DFT results

Within DFT (LDA), RbNaLi2S2 in P4mm is found to have a hole effective mass (harmonic mean over directions) of 1.019 m0.
RbTlCuAuI$_{4}$ in C2 was studied in TASK, where its hole effective mass (harmonic mean over directions) equals 3.488 m0.
Rb$_{2}$BaSnI$_{6}$ in R3 was studied in rev-vdW-DF2 (remark: doubtful), where its hole effective mass (harmonic mean over directions) equals 1.591 m0.
Within DFT-PBEsol, CsPSSe2 in Immm (remark: doubtful) is found to have a hole effective mass (harmonic mean over directions) of 0.775 m0.
Within DFT (r2SCAN), BeZn$_{3}$SeTe$_{3}$ in Cm is found to have a hole effective mass (harmonic mean over directions) of 0.352 m0.
Within DFT (r2SCAN), Ta$_{2}$MoO$_{8}$ in Cmm2 is found to have a hole effective mass (harmonic mean over directions) of 2.363 m0.
Within HLE17, SnBi$_{4}$Se$_{7}$ in P$\bar{3}$m1 is found to have a hole effective mass (harmonic mean over directions) of 0.366 m0.
Within HISS, Ba$_{2}$CuAgCd$_{2}$S$_{5}$ in Cm is found to have a hole effective mass (harmonic mean over directions) of 0.625 m0 and an excess enthalpy over a mechanical mixture of C2/m Ba$_{2}$Cu$_{2}$Cd$_{2}$S$_{5}$ and C2/m Ba$_{2}$Ag$_{2}$Cd$_{2}$S$_{5}$ of 5.421 meV atom⁻¹.
AgIn$_{2}$AlF$_{6}$ in Fm$\bar{3}$m was studied in HISS, where its hole effective mass (harmonic mean over directions) equals 1.794 m0, its single-crystal elastic constant C11 equals 73.88 GPa, its single-crystal elastic constant C12 equals 43.56 GPa, its single-crystal elastic constant C44 equals -6.70 GPa and its highest Γ-point phonon frequency of the simulation cell equals 560.8 cm⁻¹.
Sn2GeSi5 in Pmm2 was studied in HISS, where its hole effective mass (harmonic mean over directions) equals 0.173 m0, its Hill-averaged shear modulus G$_{H}$ equals 57.77 GPa, its polycrystalline Young's modulus (Hill) equals 140.8 GPa, its ν$_{VRH}$ equals 0.219, its H$_{V}$ (empirical estimate) equals 8.723 GPa and its longitudinal wave speed c$_{L}$ in a polycrystal equals 6.331 km s⁻¹.
K$_{2}$BeO$_{2}$ in I4/mmm was studied in BEEF-vdW (remark: doubtful), where its hole effective mass (harmonic mean over directions) equals 3.109 m0.
Within DFT (r2SCAN), sodium thioarsenate in Pmn2$_{1}$ (remark: doubtful) is found to have a hole effective mass (harmonic mean over directions) of 2.634 m0.
Cu$_{2}$GaBS$_{4}$ in I$\bar{4}$ was studied in DFT (r2SCAN), where its hole effective mass (harmonic mean over directions) equals 0.915 m0.
ZnY2O4 in Fd-3m was studied in OFR2, where its hole effective mass (harmonic mean over directions) equals 1.049 m0.
La$_{2}$YScO$_{6}$ in R3 was studied in r2SCAN+D3(BJ), where its hole effective mass (harmonic mean over directions) equals 1.538 m0 and its highest Γ-point phonon frequency of the simulation cell equals 584.0 cm⁻¹.
Within AM05, LaAuMgSb2 in P3m1 is found to have a hole effective mass (harmonic mean over directions) of 0.135 m0.
Within DFT (r2SCAN), CaCdO2 in R-3m is found to have a hole effective mass (harmonic mean over directions) of 0.822 m0.
Within TASK, Cs3SbS3 in R3m (remark: doubtful) is found to have a hole effective mass (harmonic mean over directions) of 3.378 m0.
Within DFT (r2SCAN), HfTa2WO10 in P4mm (remark: doubtful) is found to have a hole effective mass (harmonic mean over directions) of 0.598 m0.
CsBeP in P$\bar{6}$m2 was studied in DFT-PBEsol (remark: doubtful), where its hole effective mass (harmonic mean over directions) equals 0.456 m0.
Within DFT-PBEsol, In$_{2}$Al$_{3}$As$_{3}$P$_{2}$ in Imm2 is found to have a hole effective mass (harmonic mean over directions) of 0.203 m0, a Hill-averaged shear modulus G$_{H}$ of 35.73 GPa, a polycrystalline Young's modulus (Hill) of 91.64 GPa, a ν$_{VRH}$ of 0.282 and a H$_{V}$ (empirical estimate) of 5.395 GPa.
Within BEEF-vdW, KNaPb$_{2}$Br$_{6}$ in R3 is found to have a hole effective mass (harmonic mean over directions) of 0.669 m0.
Within DFT (LDA), cubic perovskite barium metasilicate in Pm$\bar{3}$m (remark: doubtful) is found to have a hole effective mass (harmonic mean over directions) of 0.630 m0.
Within DFT (r2SCAN), Ba$_{3}$SnTi$_{2}$O$_{9}$ in P$\bar{3}$m1 (remark: doubtful) is found to have a hole effective mass (harmonic mean over directions) of 1.151 m0.